Computed values

[r2SCAN] Y2SbO2 (I4/mmm, no. 139): volume = 20 Å³ per atom
[BEEF-vdW] Cs2GeCl5I (I4mm, no. 107), +1.5% (110) biaxial strain: energy relative to the unstrained cell = 0.490 meV/atom, mean in-plane stress, positive in tension = 0.195 GPa
[r2SCAN] MgAgS2O6 (C2/m): density = 3.648 g/cm³, mean distance to the nearest neighbour = 1.641 Å, lattice constant a = 7.646 Å, lattice constant b = 5.293 Å, lattice constant c = 6.864 Å, β of the conventional cell = 106.7 °
[MACE-MPA-0 (machine-learned potential)] Cs2MoO2S2 (C2/c, no. 15), -2.4% (001) biaxial strain: volume = 30 Å³ per atom